According to r2SCAN+rVV10, a free-standing HfO2 slab (parent phase: polar orthorhombic Pca21, orientation: (111), cation layers: 5) (polar axis ∥ c, double-sided H2O adsorption at 5 per 45 Å² per face) (remark: not checked against measurements) has an average bond length d_avg of O coordinated to 3 metal atoms at the surface with negative polarization charge of 2.10 Å, a mean Bader charge q_B of oxygen with 3 cation neighbours at the negatively polarised face of -1.31 e, an average bond length d_avg of O coordinated to 4 metal atoms at the surface with negative polarization charge of 2.17 Å, a mean Bader charge q_B of oxygen with 4 cation neighbours at the negatively polarised face of -1.34 e, an average cation–OH bond length for 1-fold coordinated OH on the negative polar surface of 2.07 Å and an average QTAIM charge of OH with 1 cation neighbor at the surface with negative polarization charge of -0.67 e. At the r2SCAN+rVV10 level, an unsupported (-101) nanosheet comprising 8 cationic layers of m-ZrO2 (P21/c) (35 Å² surface cell, 2 H2O added to each of the top and bottom faces) (remark: not checked against measurements) shows a ⟨d_M–O⟩ for surface μ_3-O of 2.11 Å, a mean Bader charge of 3-coordinate oxygen at the surface of -1.32 e, a ⟨M–OH⟩ bond length for surface OH on 1 metal center of 2.01 Å, a ⟨q_Bader⟩ of μ_1-OH at the surface of -0.68 e, a mean cation–OH bond distance for 2-fold coordinated OH at the surface of 2.26 Å and an average Bader charge on surface OH groups coordinated to 2 metal atoms of -0.70 e. At the r2SCAN+rVV10 level, a free-standing (100) film of 6 cation layers cut from polar orthorhombic (Pca21) Hf0.5Zr0.5O2 (polar axis c, Hf and Zr in alternate planes, with 3 H2O taken up on each face per 26 Å² cell) (remark: not checked against measurements) shows an average bond length d_avg of O coordinated to 3 metal atoms at the surface with negative polarization charge of 2.13 Å, a mean Bader charge q_B of oxygen with 3 cation neighbours at the negatively polarised face of -1.33 e, an average cation–OH bond length for 1-fold coordinated OH on the negative polar surface of 2.12 Å, an average QTAIM charge of OH with 1 cation neighbor at the surface with negative polarization charge of -0.68 e, a mean metal–OH distance for OH bonded to 2 metal atoms at the negative polar face of 2.15 Å and a ⟨q_Bader⟩ for OH coordinated by 2 cations on the negative polar face of -0.67 e.